We ran DFT (PBE) on a substitutional P impurity at the Si site (next to 3 C) in Si5C4Ge [Cm] (on 1 of 15 sublattice sites) and found that its energy of substitution is 1.04 eV.

We ran DFT (PBE) on a neutral Mo-site vacancy in 2H-molybdenum ditelluride [P6_3/mmc] (24-atom cell, Te-rich growth conditions) (remark: doubtful: it includes the strain energy of another functional's geometry) and found that its formation enthalpy is 2.16 eV.

We ran r2SCAN meta-GGA on SiGe2N4(0 1 0) surface [P2_1/m] (film thickness 7.6 Å) and found that its electron affinity χ is 4.75 eV.

When Ti3W3Al2C4 [P-3m1] is calculated with DFT (PBEsol) (remark: doubtful: it includes the strain energy of another functional's geometry), the formation energy from the elements is -0.39 eV per atom.

When Nb5CN4(1 1 0) surface [I4/m] (film thickness 4.9 Å) is calculated with DFT (PBE), the WF is 3.50 eV.

When a neutral Li interstitial in HfO2 [P42/nmc] (24-atom cell, O-rich) is calculated with MACE-MPA-0 (machine-learned potential), the formation enthalpy is 0.55 eV.

We ran HSE03 on hafnium titanate(1 0 0) surface [I-4m2] (film thickness 3.9 Å) and found that its valence band maximum below the vacuum level is 8.12 eV.

When MnNiO2(1 1 0) surface [P4/mmm] (film thickness 8.7 Å) is calculated with DFT-LDA (remark: not the ground state; doubtful: it includes the strain energy of another functional's geometry), the surface energy γ is 1.13 J m-2.

When bcc indium(1 1 0) surface (film thickness 5.4 Å) is calculated with PBEsol+SOC, the mean density of states in a window of roughly ±0.2 eV centred on EF is 0.657 states/eV per atom.

We ran DFT-LDA on a substitutional Cl impurity at the S site in In4Se3S [P3m1] (on 1 of 4 sublattice sites) (remark: doubtful: the moment doesn't fit the electron count, so bands are partly filled on this k-mesh) and found that its cell spin magnetic moment is 0.519 Bohr magnetons and its maximum local spin moment is 0.077 Bohr magnetons.

We ran revPBE on a substitutional Ti impurity at the Al site in ScAl2Ga3As6 [P31m] (on 1 of 6 sublattice sites) (remark: doubtful: it includes the strain energy of another functional's geometry) and found that its energy of substitution is 0.86 eV.

We ran DFT (PBE) on an ultrathin sheet of Janus PtSSe [P3m1] (1L) (remark: doubtful: it includes the strain energy of another functional's geometry) and found that its formation energy from the elements is -0.38 eV per atom.

We ran PET-OMAD-S (machine-learned potential) on ZrTa4C5 [Immm] and found that its mean atomic volume is 11.2 Å³ per atom.

We ran MS2 on CsBa2 [P6_3/mmc] (remark: doubtful: it includes the strain energy of another functional's geometry) and found that its formation energy from the elements is 0.24 eV per atom.

We ran DFT (PBE) on a film with its surfaces parallel to the (11-20) planes of WTiC2 (thickness ≈ 8 Å, indexed as {110} in the underlying cubic cell, Zr substituted for the outermost Ti) and found that its calculated E_gap is 0.00 eV.

When a substitutional N impurity at the O site (site 2 of 7) in LaTa3O9 [C2/m] (on 1 of 18 sublattice sites) is calculated with vdW-DF2, the cell spin magnetic moment is 1 Bohr magnetons and the maximum local spin moment is 0.718 Bohr magnetons.

When a sheet of α-AgF2 [Pbca] (1 layer) is calculated with PBE+D3(BJ), the cleavage energy Ecl is 0.54 J m-2.

We ran DFT (PBEsol) on SrCaW2O8 [I-4] and found that its orientationally averaged effective hole mass (harmonic average) is 2.381 mₑ.

When a Pt substitutional in hcp nickel (6.25% Pt-doped) is calculated with DFT (PBE), the mean density of states in a window of roughly ±0.4 eV centred on EF is 1.626 states/eV per atom, the degree of spin polarisation around EF is -67.79 %, the cell spin magnetic moment is 9.882 Bohr magnetons and the maximum local spin moment is 0.704 Bohr magnetons.

We ran DFT (PBE) on a neutral Ti-on-Nb antisite in TiNbCN [P4/mmm] (supercell size: 32 atoms, reference: pure elements) and found that its formation enthalpy is -0.96 eV.

When Ru2Pt(0 0 1) surface [Immm] (film thickness 8.3 Å) is calculated with r²SCAN+D3(BJ)-ATM, the mean density of states in a window of roughly ±0.2 eV centred on EF is 1.658 states/eV per atom.

We ran DFT (PBEsol) on SnGe3Si4C8 [R3m] and found that its density ρ is 4.854 g/cc, its mean nearest-neighbour distance is 1.917 Å, its lattice parameter a is 6.410 Å, its c-axis lattice parameter is 15.72 Å, its average bond length from Sn to its 4 closest atoms is 2.081 Å and its average bond length from Ge to its 4 closest atoms is 1.978 Å.

When a neutral B vacancy in RhB [P63/mmc] (32-atom cell, B-rich) is calculated with PET-OMat-S (machine-learned potential), the formation enthalpy is 0.91 eV.

When a neutral C vacancy in Ti3CN2 [I4/mmm] (30-atom cell, from the pure elements) is calculated with DFT (PBEsol), the formation enthalpy is 0.98 eV.